First-principles data

Q: What does r²SCAN give for a copper adatom on the (110) face of fcc copper (non-reconstructed surface) (remark: this method missed its lab check)?
A: The diffusion barrier E_m along [1̄10] is 0.30 eV, the E_f + E_m for diffusion parallel to [1̄10] is 0.70 eV, the E_m (⊥ [1̄10]) is 0.35 eV and the sum of the formation and migration energies for diffusion across [1̄10] is 0.75 eV.

Task: estimate the HSE06 result for diffusion of the Ti_Hf-V_Hf complex in orthorhombic HfO₂ in Pca2₁, no. 29 (path: the lowest for long-range travel along one line, charge -4) (remark: not checked against measurements).
Answer: activation barrier for hopping 2.54 eV

Task: estimate the r²SCAN result for diffusion of interstitial Fe in β-Ga₂O₃ in C2/m, no. 12 (path: the lowest for long-range travel along one line, charge +3) (remark: not checked against measurements).
Answer: activation barrier for hopping 0.67 eV

Q: What does r²SCAN give for the Cu adatom on Al-terminated θ-CuAl2(110) (surface reconstructed within the as-cleaved cell, lowest-energy structure found) (remark: this method missed its lab check on pure metals' adatoms)?
A: The diffusion barrier E_m along [11̄1] is 0.67 eV, the activation energy for diffusion along [11̄1] (formation + migration), stoichiometric crystal at 300 °C is 1.15 eV, the E_m (⊥ [11̄1]) is 0.74 eV, the activation energy for diffusion perpendicular to [11̄1] (formation + migration), stoichiometric crystal at 300 °C is 1.22 eV and the migration energy perpendicular to [11̄1] referenced to the lowest metastable state on the path is 0.67 eV.

Q: What does PBEsol give for diffusion of interstitial Si in diamond (C) (path: the lowest for long-range travel, charge 0) (remark: a change of spin could lower the barrier)?
A: The activation barrier for hopping is 5.97 eV.

Task: estimate the PBEsol result for an adsorbed Al atom on I4/mmm Al₄Ca(101) with Al termination (bulk-terminated, minimum-surface-energy termination) (remark: the same calculation in r2SCAN missed its lab check on pure metals' adatoms; this ideal face wouldn't be stable in equilibrium).
Answer: diffusion barrier E_m along [010] 0.41 eV, migration energy barrier E_m along [010] with respect to the path's lowest metastable configuration 0.41 eV and E_m (⊥ [010]) 0.88 eV

Task: estimate the PBEsol result for B migration by the vacancy mechanism in diamond cubic Si in Fd-3m (path: the lowest for long-range travel, on Si's site, paired with a vacancy of Si, charge 0).
Answer: activation barrier for hopping 2.02 eV

Q: What does PBEsol give for He migration by the interstitial mechanism in rock-salt TiN in Fm-3m (path: the lowest for long-range travel) (remark: not checked against measurements)?
A: The activation barrier for hopping is 0.80 eV, the ΔV_m (> 0 if the migration barrier rises under compression) is 2.1 Å3, the dE_m/dε for in-plane biaxial strain, (001) plane (ε > 0 in tension, min. over orientations) is -233 meV/%, the biaxial strain sensitivity of the activation energy for migration, (001) plane, tension positive, signed maximum over orientations is 24 meV/%, the min. dE_m/dε over orientations (uniaxial stress ∥ [100], tensile ε > 0) is -97 meV/% and the highest change in migration barrier per unit tensile strain over all orientations, uniaxial stress along [100] is 117 meV/%.

Task: estimate the RPBE result for the Al vacancy on the Sc-terminated (100) surface of C15 Al₂Sc (bulk-terminated, minimum-surface-energy termination) (remark: the same calculation in r2SCAN missed its lab check on pure metals' adatoms; its lowest form is Sc vacancy plus Sc on Al's site; may include the magnetism of the slab's underside; uses lower magnetic states in which it wasn't relaxed; this ideal face wouldn't be stable in equilibrium).
Answer: activation barrier for surface hopping along the faster of two axes at right angles 1.12 eV, activation energy of diffusion, formation plus migration (along the faster of two perpendicular surface axes, stoichiometric crystal at 300 °C) 1.52 eV, migration barrier counted from the lowest metastable state on its path (along the faster of two perpendicular surface axes) 0.70 eV, diffusion barrier along the slower of two orthogonal surface directions 1.74 eV, activation energy of diffusion, formation plus migration (along the slower of two perpendicular surface axes, stoichiometric crystal at 300 °C) 2.14 eV and migration barrier counted from the lowest metastable state on its path (along the slower of two perpendicular surface axes) 1.32 eV

Q: What does RPBE give for V_Ru on hcp Ru(112̄0) (non-reconstructed surface) (remark: the same calculation in r2SCAN missed its lab check on pure metals' adatoms; uses lower magnetic states in which it wasn't relaxed; this ideal face wouldn't be stable in equilibrium)?
A: The diffusion barrier E_m along [001] is 0.77 eV, the E_f + E_m for diffusion parallel to [001] is 1.01 eV, the E_m (⊥ [001]) is 1.48 eV and the sum of the formation and migration energies for diffusion across [001] is 1.72 eV.

Task: estimate the PBEsol on r2SCAN geometries result for vacancy-mediated Si diffusion in tetragonal TiAl₃ in I4/mmm, no. 139 (substitutional on the Al site, paired with V_Al) (remark: not checked against measurements; an upper bound; activation energies built on it missed their lab check).
Answer: E_m in the (001) plane 0.90 eV, upper bound on the migration barrier for three-dimensional diffusion 1.18 eV and maximum saddle-point energy of the dopant-moving jumps, with the lowest dopant–vacancy pair as zero 0.89 eV

Q: What does r²SCAN give for vacancy-mediated W diffusion in hexagonal NbN in P6̄m2, no. 187 (substitutional on the Nb site, paired with V_Nb) (remark: not checked against measurements; activation energies built on it missed their lab check)?
A: The diffusion barrier along [001] is 3.26 eV, the upper bound on the migration barrier for three-dimensional diffusion is 4.03 eV and the maximum saddle-point energy of the dopant-moving jumps, with the lowest dopant–vacancy pair as zero is 2.22 eV.

Task: estimate the RPBE result for Al-Hf divacancy in Al3Hf in I4/mmm (D022 structure) (remark: the same calculation in r2SCAN missed its lab check on diffusion in compounds).
Answer: E_m in the basal plane 1.28 eV and E_a for diffusion in the a–b plane, formation energy included, stoichiometric material at 300 °C 4.72 eV

Q: What does PBEsol give for Ga migration by the interstitial mechanism in 4H-SiC in P63mc (path: the lowest for long-range travel within one plane, charge +1) (remark: not checked against measurements)?
A: The activation barrier for hopping is 1.65 eV.

Q: What does r²SCAN give for diffusion of the Ru vacancy along the coincidence interface of RuAl(110) with Si-terminated 3C-SiC(111) (matched at 13:20 surface cells, rotated by 16.1°, SiC strained by 0.8% and -1.3%) (remark: this method missed its lab check; an idealized interface)?
A: The diffusion barrier along [001] is 2.83 eV, the diffusion barrier along [11̄0] is 2.83 eV, the migration barrier along the easiest direction, referenced to bulk is 0.72 eV and the migration barrier in the easiest direction minus the bulk's, plus the segregation energy is -0.19 eV.

Q: What does PBEsol give for diffusion of interstitial Zn in cubic BN in F4̄3m, no. 216 (path: the lowest for long-range travel, charge +2) (remark: not checked against measurements)?
A: The activation barrier for hopping is 1.47 eV.

Q: What does r²SCAN give for diffusion of interstitial Al in tetragonal TiTaN₂ in I4₁/amd, no. 141 (alloy with an ordered atomic arrangement) (remark: not checked against measurements)?
A: The diffusion barrier along [100] is 0.96 eV, the migration barrier in all three dimensions is 1.11 eV and the solution energy at the highest saddle point, relative to bulk Al is 8.58 eV.

Q: What does r²SCAN give for the Mo vacancy on Mo/Si-terminated A15 Mo3Si(211) (bulk-terminated, minimum-surface-energy termination) (remark: this method missed its lab check on pure metals' adatoms; a lower path may exist; this ideal face wouldn't be stable in equilibrium)?
A: The diffusion barrier E_m along [011̄] is 2.85 eV and the activation energy for diffusion along [011̄] (formation + migration), stoichiometric crystal at 300 °C is 3.41 eV.

Task: estimate the PBEsol result for the Ru vacancy on Al-terminated CsCl-type RuAl(100) (ideal cut, lowest-energy termination) (remark: the same calculation in r2SCAN missed its lab check on pure metals' adatoms; uses lower magnetic states in which it wasn't relaxed).
Answer: saddle-point energy for migration relative to the initial site 2.56 eV and E_a of diffusion, formation energy included, stoichiometric crystal at 300 °C 4.06 eV

Q: What does RPBE give for the Si adatom on Zr₂Si(110) (CuAl₂-type, Zr-terminated) (bulk-terminated, minimum-surface-energy termination) (remark: the same calculation in r2SCAN missed its lab check on pure metals' adatoms; this ideal face wouldn't be stable in equilibrium)?
A: The diffusion barrier E_m along [001] is 1.00 eV and the E_m (⊥ [001]) is 1.00 eV.

Task: estimate the PBEsol result for Ni_Si-V_Si pair in orthorhombic NiSi in Pnma, no. 62 (remark: the same calculation in r2SCAN missed its lab check on diffusion in compounds; its lowest form is Ni vacancy plus 2 × Ni on Si's site).
Answer: migration barrier along b 0.78 eV, activation energy for diffusion along b (formation + migration), stoichiometric crystal at 300 °C 4.08 eV and E_sp − E_unrec (∥ b), saddle point minus unreconstructed defect 0.64 eV

Q: What does PBEsol give for diffusion of the Si self-interstitial along the (011) twin boundary in C54 TiSi2 (axes labelled shortest to longest as a, b, c) (remark: not checked against measurements)?
A: The diffusion barrier along [100] is 0.72 eV, the diffusion barrier along [011̄] is 0.42 eV, the migration barrier along the easiest direction, referenced to bulk is 0.33 eV and the migration barrier in the easiest direction minus the bulk's, plus the segregation energy is -1.08 eV.

Q: What does HSE06 give for diffusion of interstitial He in monoclinic ZrO₂ in P2₁/c, no. 14 (path: the lowest for long-range travel within one plane, charge 0) (remark: not checked against measurements)?
A: The activation barrier for hopping is 1.59 eV, the ΔV_m (> 0 if the migration barrier rises under compression) is 4.9 Å3, the biaxial strain sensitivity of the activation energy for migration, (001) plane, tension positive is -83 meV/% and the strain derivative of the migration barrier for uniaxial stress along [100] (tensile strain positive) is -52 meV/%.

Task: estimate the HSE06 result for diffusion of interstitial W in wurtzite GaN (path: the lowest for long-range travel within one plane, charge +2) (remark: not checked against measurements).
Answer: activation barrier for hopping 1.08 eV

Q: What does RPBE give for diffusion of the Co_Au-V_Au complex in fcc Au (path: the lowest for long-range travel)?
A: The activation barrier for hopping is 0.63 eV.

Q: What does RPBE give for the Si adatom on the terminating Pt layer of the I4/mmm Pt₂Si(101) slab (bulk-terminated, minimum-surface-energy termination) (remark: the same calculation in r2SCAN missed its lab check on pure metals' adatoms; this ideal face wouldn't be stable in equilibrium)?
A: The diffusion barrier E_m along [010] is 0.37 eV, the activation energy for diffusion along [010] (formation + migration), stoichiometric crystal at 300 °C is 1.32 eV, the E_m (⊥ [010]) is 0.37 eV and the activation energy for diffusion perpendicular to [010] (formation + migration), stoichiometric crystal at 300 °C is 1.32 eV.

Q: What does r²SCAN give for a single aluminum adatom on the aluminum/ruthenium-terminated (110) face of Os₂Al₃-structured Ru₂Al₃ (non-reconstructed surface) (remark: this method missed its lab check on pure metals' adatoms; this ideal face wouldn't be stable in equilibrium; uses lower magnetic states in which it wasn't relaxed)?
A: The diffusion barrier E_m along [1̄10] is 1.09 eV.

Q: What does r²SCAN give for diffusion of the Sn_In-V_In complex in ZB InP (path: the lowest for long-range travel, charge -2)?
A: The activation barrier for hopping is 1.95 eV.

Task: estimate the RPBE result for a Ta monovacancy (V_Ta) in tetragonal Al₃Ta in I4/mmm, no. 139 (D0_22 structure) (remark: the same calculation in r2SCAN missed its lab check on diffusion in compounds; a lower path may exist).
Answer: E_m in the basal plane 3.96 eV and E_a for diffusion in the a–b plane, formation energy included, stoichiometric material at 300 °C 5.12 eV

Task: estimate the HSE06 result for Au migration by the interstitial mechanism in alpha-quartz SiO2 in P3221 (path: the lowest for long-range travel along one line, charge +1) (remark: not checked against measurements).
Answer: activation barrier for hopping 0.14 eV

Q: What does PBEsol give for a single Al adatom on the La-terminated (331) surface of C15-Al₂La (bulk-terminated, minimum-surface-energy termination) (remark: the same calculation in r2SCAN missed its lab check on pure metals' adatoms; this ideal face wouldn't be stable in equilibrium)?
A: The diffusion barrier E_m along [1̄10] is 1.13 eV and the migration energy barrier E_m along [1̄10] with respect to the path's lowest metastable configuration is 0.75 eV.

Q: What does r²SCAN give for diffusion of the pair of substitutional S and a vacancy on Al sites along the Σ5 (310)[001] symmetric tilt grain boundary in L12 Al3Sc (remark: not checked against measurements)?
A: The diffusion barrier along [001] is 1.63 eV, the diffusion barrier along [13̄0] is 2.28 eV, the migration barrier along the easiest direction, referenced to bulk is 0.23 eV and the migration barrier in the easiest direction minus the bulk's, plus the segregation energy is -2.29 eV.